Simulation summary

crystal & space group & case & theory & result & measured \\
\hline
ZrTiSe2Te2 & P2/m & - & PBEsol+DMFT & largest lasting moment of a d shell in the paramagnet 0.089 μB; largest instantaneous moment of a d shell 1.515 μB; mass enhancement of the quasiparticles 1.090 & - \\
(11$\bar{2}$0) CoFe$_5$Mn$_2$ surface & #156 & 6.1 Å thick film & MEAM (force field) & surface energy 2.13 J/m2 & - \\
monoclinic NbYO$_4$ & - & Co atom occupying a Nb lattice site (CoNb), 1/4 substitution & r²SCAN & substitution energy 9.06 eV & - \\
Zn$_5$MgO$_6$ & #12 & neutral antisite Mg on the Zn sublattice (MgZn) (site 1 of 3), 36-atom simulation cell & HSE & mean outward shift of the defect site's first shell of neighbours -0.021 Å; largest shift of a host atom 0.027 Å & - \\
V$_2$TiC$_2$ & - & film, in (11$\bar{2}$0) orientation,, thickness t ≈ 7 Å (ordered-cell indices), Zr substitution at the outermost Ti sites & GGA-PBEsol & net magnetic moment 0.11 μB/atom & - \\
(010) ordered GaP$_{0.5}$Sb$_{0.5}$ surface & #8 & 4.1 Å thick film & HSE & calculated smallest direct gap 2.255 eV & - \\
La2Ir2Pt2P3 & I-4m2 & (100) surface, 8.2 Å film & HISS & density of states within about 0.2 eV of the Fermi level 0.349 states/eV per atom & - \\
trigonal Se & - & - & HSE06+D3(BJ) & calculated widest gap near the Fermi level 1.628 eV; calculated gap between filled and empty levels 1.628 eV & band gap = 1.8 eV (0 K) \\